We ran transition-state theory on r2SCAN+rVV10 on tetrakis(dimethylamido)hafnium adsorbed on a full inhibitor layer of butanethiol (bound by BuSH + OH* → C4H9S* + H2O; 5.2 per nm²) on amorphous InGaZnO4 with 6.9 OH per nm² (1.16 nm² cell) (remark: not checked against measurements; one patch of a glass that a learned potential made; the slab has a lower form; with estimated vibrations) and found that its log10 of the rate constant of molecular desorption in s⁻¹ (150 °C) is 11.9.
We ran transition-state theory on r2SCAN+rVV10 on (1-ethyl-1,4-cyclohexadiene)(ethylbenzene)ruthenium adsorbed on Si(100)-(2×1), with one H on each dimer atom (1.18 nm² cell) (remark: not checked against measurements) and found that its log10 of the rate constant of molecular desorption in s⁻¹ (150 °C) is 11.9.
We ran transition-state theory on optB88-vdW//r2SCAN+rVV10 on tetrakis(dimethylamido)zirconium adsorbed on a full inhibitor layer of (dimethylamino)trimethylsilane (bound by SiMe3(NMe2) → SiC5H14N* + ½ H2; 2.0 per nm²) on clean W(110) (simulation cell cross-section 1.48 nm²) (remark: not checked against measurements; with estimated vibrations) and found that its log10 of the rate constant of molecular desorption in s⁻¹ (150 °C) is 9.6, its log10 of the rate constant of molecular desorption in s⁻¹ (250 °C) is 11.4 and its log10 of the rate constant of molecular desorption in s⁻¹ (350 °C) is 12.6.
When MoCl5 adsorbed on a full inhibitor layer of trimethoxy(propyl)silane (bound by Si(nPr)(OMe)3 + H* → SiC5H13O2* + CH4O; 2.3 per nm²) on hydroxylated monoclinic ZrO2 (-111) surface with a bridging OH density of 4.5 nm⁻² (simulation cell cross-section 1.33 nm²) is calculated with transition-state theory on HSE06-D3(BJ)//r2SCAN+rVV10 (remark: not checked against measurements; with estimated vibrations), the log10 of the rate constant of molecular desorption in s⁻¹ (250 °C) is 11.6 and the log10 of the rate constant of molecular desorption in s⁻¹ (400 °C) is 12.7.
We ran transition-state theory on optB88-vdW//r2SCAN+rVV10 on tetrakis(dimethylamido)hafnium adsorbed on a full inhibitor layer of ethanethiol (bound by EtSH → C2H5S* + ½ H2; 6.3 per nm²), less one molecule per cell, on clean Ru(0001) (simulation cell cross-section 1.57 nm²) (remark: not checked against measurements; with estimated vibrations) and found that its log10 of the rate constant of molecular desorption in s⁻¹ (150 °C) is 10.6 and its log10 of the rate constant of molecular desorption in s⁻¹ (250 °C) is 12.3.
We ran transition-state theory on ωB97M-V//r2SCAN+rVV10 on H2 adsorbed on a full inhibitor layer of acetic acid (bound by AcOH + OH* → C2H3O2* + H2O; 4.1 per nm²) on amorphous TiO2 surface bearing 4.1 OH groups per nm² (simulation cell cross-section 1.46 nm²) (remark: r2SCAN+rVV10 missed its lab check on layers' densities and losses; one patch of a glass that a learned potential made) and found that its log10 of the rate constant of molecular desorption in s⁻¹ (150 °C) is 12.9, its log10 of the rate constant of molecular desorption in s⁻¹ (250 °C) is 12.9, its log10 of the rate constant of molecular desorption in s⁻¹ (350 °C) is 12.9 and its log10 of the rate constant of molecular desorption in s⁻¹ (450 °C) is 12.9.
We ran transition-state theory on HSE06-D3(BJ)//r2SCAN+rVV10 on HfCl4 adsorbed on α-cristobalite SiO2(101) with 4.9 Cl per nm² (1.63 nm² cell) (remark: not checked against measurements) and found that its log10 of the rate constant of molecular desorption in s⁻¹ (150 °C) is 11.8 and its log10 of the rate constant of molecular desorption in s⁻¹ (250 °C) is 12.7.
When methoxo(methyl)bis(methylcyclopentadienyl)hafnium adsorbed on a full inhibitor layer of acetylacetone (enol) (bound by Hacac → C5H7O2* + ½ H2; 2.7 per nm²) on clean Cu(111) (simulation cell cross-section 1.48 nm²) is calculated with transition-state theory on r2SCAN+rVV10 (remark: not checked against measurements; the inhibitors move aside, over an unknown barrier; with estimated vibrations), the log10 of the rate constant of molecular desorption in s⁻¹ (150 °C) is 12.0.
When tricarbonyl(trimethylenemethane)ruthenium adsorbed on a full inhibitor layer of bis(dimethylamino)dimethylsilane (bound by SiMe2(NMe2)2 → SiC6H17N2* + ½ H2; 2.0 per nm²) on clean Mo(110) (simulation cell cross-section 1.54 nm²) is calculated with transition-state theory on optB88-vdW//r2SCAN+rVV10 (remark: not checked against measurements; it binds more strongly between the inhibitors; with estimated vibrations), the log10 of the rate constant of molecular desorption in s⁻¹ (150 °C) is 11.8 and the log10 of the rate constant of molecular desorption in s⁻¹ (250 °C) is 12.9.
When Mo(CO)6 adsorbed on a full inhibitor layer of butanal (bound by butanal → C4H8O*; 0.9 per nm²) on a-Si3N4 with an areal density of 4.3 per nm² for NH2 and 4.3 per nm² for NH (simulation cell cross-section 1.16 nm²) is calculated with transition-state theory on rev-vdW-DF2//r2SCAN+rVV10 (remark: not checked against measurements; one patch of a glass that a learned potential made; the slab has a lower form; with estimated vibrations), the log10 of the rate constant of molecular desorption in s⁻¹ (150 °C) is 12.3.
When tricarbonyl(trimethylenemethane)ruthenium adsorbed on a full inhibitor layer of butyltrihydroxysilane (bound by Si(nBu)(OH)3 → SiC4H11O3* + ½ H2; 5.6 per nm²), less one molecule per cell, on pristine (100) surface of TiN (simulation cell cross-section 1.78 nm²) is calculated with transition-state theory on rev-vdW-DF2//r2SCAN+rVV10 (remark: not checked against measurements; with estimated vibrations), the log10 of the rate constant of molecular desorption in s⁻¹ (150 °C) is 12.3.
When HfCl4 adsorbed on a full inhibitor layer of acetylacetone (enol) (bound by Hacac + OH* → C5H7O2* + H2O; 3.3 per nm²) on amorphous HfO2 surface bearing 6.7 OH groups per nm² (simulation cell cross-section 1.19 nm²) is calculated with transition-state theory on ωB97M-V//r2SCAN+rVV10 (remark: not checked against measurements; one patch of a glass that a learned potential made; the adsorbed precursor has a lower state, perhaps behind a barrier; with estimated vibrations), the log10 of the rate constant of molecular desorption in s⁻¹ (150 °C) is 10.9 and the log10 of the rate constant of molecular desorption in s⁻¹ (250 °C) is 12.4.
We ran transition-state theory on r2SCAN+rVV10 on an inhibitor layer of octylphosphonic acid (bound by OctPO3H2 → OctPO3H2*) on amorphous Al2O3 surface bearing 7.2 OH groups per nm² (grafting density 0.9 molecules/nm², 1.11 nm² simulation cell) (remark: this method missed its lab check on layers' densities and losses; one patch of a glass that a learned potential made; some protons have moved; the slab has a lower form) and found that its log10 of the rate constant of molecular desorption in s⁻¹ (150 °C) is -8.8, its log10 of the rate constant of molecular desorption in s⁻¹ (250 °C) is -2.8, its log10 of the rate constant of molecular desorption in s⁻¹ (350 °C) is 1.3 and its log10 of the rate constant of molecular desorption in s⁻¹ (450 °C) is 4.2.
When MoO2Cl2 adsorbed on a full inhibitor layer of 3-hexyne (bound by hexyne + H* → C6H11*; 2.7 per nm²), less one molecule per cell, on amorphous MoO3, OH coverage 4.1 nm⁻² (native MoOx model) (simulation cell cross-section 1.46 nm²) is calculated with transition-state theory on rev-vdW-DF2//r2SCAN+rVV10 (remark: not checked against measurements; one patch of a glass that a learned potential made; with estimated vibrations), the log10 of the rate constant of molecular desorption in s⁻¹ (250 °C) is 13.0.
We ran transition-state theory on optB88-vdW//r2SCAN+rVV10 on MoOCl4 adsorbed on hydrogen-terminated 4H-SiC(0001) surface with one H bonded to each topmost Si (simulation cell cross-section 0.98 nm²) (remark: not checked against measurements; an electron probably moves on adsorption; on the hexagonally stacked one of this polytype's two terraces) and found that its log10 of the rate constant of molecular desorption in s⁻¹ (150 °C) is 11.3, its log10 of the rate constant of molecular desorption in s⁻¹ (250 °C) is 12.3 and its log10 of the rate constant of molecular desorption in s⁻¹ (350 °C) is 12.9.